Q: What does r²SCAN with HSE06 band edges give for a H self-interstitial in cubic CoSrKH6 in F-43m?
A: The number of unpaired electrons (q = +1) is 0.00, the number of unpaired electrons (q = 0) is 1 and the number of unpaired electrons (q = -1) is 0.00.

Task: estimate the r²SCAN+rVV10 with HSE06 band edges result for Cl on O's site in C2H10N2O6P2Zn2 in P21/c (site 4e at 0.43 0.73 0.2).
Answer: number of unpaired electrons (q = +1) 0.00, number of unpaired electrons (q = 0) 1 and number of unpaired electrons (q = -1) 0.00

Task: estimate the r²SCAN with HSE06 band edges result for Sb on Ge's site in Al2GeO4F2 in Pnma.
Answer: number of unpaired electrons (q = +1) 0.00, number of unpaired electrons (q = 0) 1 and number of unpaired electrons (q = -1) 0.00

Task: estimate the r²SCAN+rVV10 with HSE06 band edges result for a carbon dopant on an arsenic site in Sr<sub>3</sub>Si<sub>2</sub>As<sub>4</sub> in C2/c, monoclinic (on the 8f position with (x, y, z) = (0.25, 0.2, 0.28)) (remark: further charges may be stable).
Answer: number of unpaired electrons (q = 0) 1 and number of unpaired electrons (q = -1) 0.00

Task: estimate the r²SCAN with HSE06 band edges result for a magnesium dopant on an yttrium site in YTbRb<sub>2</sub>O<sub>4</sub> in P-3m1, trigonal.
Answer: number of unpaired electrons (q = +1) 0.00, number of unpaired electrons (q = 0) 1 and number of unpaired electrons (q = -1) 0.00

Task: estimate the r²SCAN+rVV10 with HSE06 band edges result for C on P's site in SrCaP2 in P-62m (site 4h at 1/3 2/3 0.31).
Answer: number of unpaired electrons (q = +1) 2, number of unpaired electrons (q = 0) 1 and number of unpaired electrons (q = -1) 0.00

Task: estimate the r²SCAN with HSE06 band edges result for a selenium antisite on the boron site in chalcopyrite CuBSe<sub>2</sub>.
Answer: number of unpaired electrons (q = +1) 0.00, number of unpaired electrons (q = 0) 1, number of unpaired electrons (q = -1) 0.00, number of unpaired electrons (q = -2) 1 and number of unpaired electrons (q = -3) 0.00

Task: estimate the r²SCAN with HSE06 band edges result for a carbon dopant on an oxygen site in H-type La<sub>2</sub>Si<sub>2</sub>O<sub>7</sub> (Wyck. 2i, x/a = 0.3, y/b = 0.9, z/c = 0.98) (remark: further charges may be stable).
Answer: number of unpaired electrons (q = +4) 0.00, number of unpaired electrons (q = +3) 1, number of unpaired electrons (q = +1) 1, number of unpaired electrons (q = 0) 0.00, number of unpaired electrons (q = -1) 1 and number of unpaired electrons (q = -2) 0.00

Q: What does r²SCAN with HSE06 band edges give for interstitial Ru in monoclinic ZrO2 in P21/c (remark: further charges may be stable)?
A: The number of unpaired electrons (q = +4) is 2, the number of unpaired electrons (q = +3) is 1, the number of unpaired electrons (q = +2) is 0.00, the number of unpaired electrons (q = +1) is 1, the number of unpaired electrons (q = 0) is 0.00 and the number of unpaired electrons (q = -2) is 0.00.

Task: estimate the r²SCAN with HSE06 band edges result for a phosphorus antisite on the germanium site in AgGeSiP<sub>3</sub> in Cm, monoclinic.
Answer: number of unpaired electrons (q = 0) 1 and number of unpaired electrons (q = -1) 0.00

Q: What does r²SCAN with HSE06 band edges give for a nitrogen dopant on an oxygen site in Pt<sub>3</sub>ZnO<sub>6</sub> in Cmmm, orthorhombic (Wyckoff site 8p, x = 0.21, y = 0.37, z = 0)?
A: The number of unpaired electrons (q = 0) is 1 and the number of unpaired electrons (q = -1) is 0.00.

Q: What does r²SCAN with HSE06 band edges give for a copper interstitial in CuSi<sub>2</sub>P<sub>3</sub> in Cc, monoclinic?
A: The number of unpaired electrons (q = +1) is 0.00 and the number of unpaired electrons (q = 0) is 1.

Task: estimate the r²SCAN with HSE06 band edges result for Ni on Cu's site in Cu2CdGeTe2S2 in C2.
Answer: number of unpaired electrons (q = +1) 2 and number of unpaired electrons (q = 0) 1

Task: estimate the r²SCAN+rVV10 with HSE06 band edges result for interstitial O in Ba2OSe in Pmn21.
Answer: number of unpaired electrons (q = 0) 0.00, number of unpaired electrons (q = -1) 1 and number of unpaired electrons (q = -2) 0.00

Q: What does r²SCAN with HSE06 band edges give for hydrogen at an interstitial site in VYO<sub>4</sub> in I4<sub>1</sub>/amd, tetragonal?
A: The number of unpaired electrons (q = +1) is 0.00 and the number of unpaired electrons (q = 0) is 1.

Q: What does r²SCAN with HSE06 band edges give for a missing oxygen atom in apatite-type V<sub>3</sub>Sr<sub>5</sub>O<sub>12</sub>F (Wyck. 6h, x/a = 0.53, y/b = 0.13, z/c = 0.25) (remark: further charges may be stable)?
A: The number of unpaired electrons (q = +2) is 0.00, the number of unpaired electrons (q = +1) is 1 and the number of unpaired electrons (q = 0) is 0.00.

Q: What does r²SCAN+rVV10 with HSE06 band edges give for Mg on Al's site in Sr3Al2As4 in C2/c (remark: further charges may be stable)?
A: The number of unpaired electrons (q = 0) is 1 and the number of unpaired electrons (q = -1) is 0.00.

Task: estimate the r²SCAN with HSE06 band edges result for a missing strontium atom in Sr<sub>2</sub>GeO<sub>4</sub> in Fddd, orthorhombic.
Answer: number of unpaired electrons (q = 0) 0.00, number of unpaired electrons (q = -1) 1 and number of unpaired electrons (q = -2) 0.00

Task: estimate the r²SCAN with HSE06 band edges result for lithium at an interstitial site in post-aragonite BaCO<sub>3</sub> (remark: further charges may be stable).
Answer: number of unpaired electrons (q = +1) 0.00 and number of unpaired electrons (q = 0) 1

Q: What does r²SCAN+rVV10 with HSE06 band edges give for a cadmium antisite on the indium site in InCdAsS in R3m, rhombohedral?
A: The number of unpaired electrons (q = 0) is 1 and the number of unpaired electrons (q = -1) is 0.00.

Q: What does r²SCAN with HSE06 band edges give for a strontium interstitial in SrGeO<sub>3</sub> in P-1, triclinic (remark: further charges may be stable)?
A: The number of unpaired electrons (q = +2) is 0.00 and the number of unpaired electrons (q = +1) is 1.

Task: estimate the r²SCAN with HSE06 band edges result for a lattice vacancy in Ge (remark: In silicon so small a cell misses the pairing of the vacancy's bonds, so +1 comes out stable, which it isn't, and in r2SCAN the levels were 0.4 eV off).
Answer: number of unpaired electrons (q = 0) 0.00, number of unpaired electrons (q = -1) 1, number of unpaired electrons (q = -2) 0.00 and number of unpaired electrons (q = -3) 1

Task: estimate the r²SCAN with HSE06 band edges result for an oxygen interstitial in ordered Mg<sub>0.5</sub>Hg<sub>0.5</sub>O in R-3m, rhombohedral.
Answer: number of unpaired electrons (q = +1) 1, number of unpaired electrons (q = 0) 0.00 and number of unpaired electrons (q = -2) 0.00

Q: What does r²SCAN with HSE06 band edges give for a europium dopant on a lead site in Pb<sub>2</sub>B<sub>2</sub>O<sub>5</sub> in P1, triclinic (site at 0.66 0.47 0.66, multiplicity 1, Wyckoff letter a)?
A: The number of unpaired electrons (q = +1) is 6, the number of unpaired electrons (q = 0) is 7 and the number of unpaired electrons (q = -1) is 8.

Q: What does r²SCAN with HSE06 band edges give for F on O's site in Li4SeO5 in C2/c (site 8f at 0.18 0.33 0.66)?
A: The number of unpaired electrons (q = +1) is 0.00, the number of unpaired electrons (q = 0) is 1 and the number of unpaired electrons (q = -1) is 0.00.

Task: estimate the r²SCAN with HSE06 band edges result for a potassium dopant on a barium site in WBaO<sub>4</sub>-II (atomic position 4e: 0.5, 0.56, 0.85).
Answer: number of unpaired electrons (q = +1) 0.00, number of unpaired electrons (q = 0) 1 and number of unpaired electrons (q = -1) 0.00

Task: estimate the r²SCAN+rVV10 with HSE06 band edges result for K vacancy in K3Na2SnP3 in Cmce (site 16g at 0.17 0.23 0.82) (remark: further charges may be stable).
Answer: number of unpaired electrons (q = 0) 1 and number of unpaired electrons (q = -1) 0.00

Task: estimate the r²SCAN with HSE06 band edges result for O vacancy in Ba2SrWO6 in R-3 (remark: further charges may be stable).
Answer: number of unpaired electrons (q = +2) 0.00 and number of unpaired electrons (q = +1) 1

Q: What does r²SCAN with HSE06 band edges give for Sn on As's site in LiAsSe2 in Cc?
A: The number of unpaired electrons (q = 0) is 1 and the number of unpaired electrons (q = -1) is 0.00.

Task: estimate the r²SCAN with HSE06 band edges result for a fluorine dopant on an oxygen site in DyI<sub>3</sub>O<sub>9</sub> in P2<sub>1</sub>/c, monoclinic (atomic position 4e: 0.37, 0.66, 0.05).
Answer: number of unpaired electrons (q = +1) 0.00, number of unpaired electrons (q = 0) 1 and number of unpaired electrons (q = -1) 0.00

Q: What does r²SCAN with HSE06 band edges give for an indium dopant on a zinc site in PtZnF<sub>6</sub> in R-3, rhombohedral (remark: further charges may be stable)?
A: The number of unpaired electrons (q = +1) is 0.00 and the number of unpaired electrons (q = 0) is 1.

Task: estimate the r²SCAN with HSE06 band edges result for Li on Zn's site in Zn4BeS5 in I-4m2 (site 4e at 0 0 0.2) (remark: further charges may be stable).
Answer: number of unpaired electrons (q = 0) 1 and number of unpaired electrons (q = -1) 0.00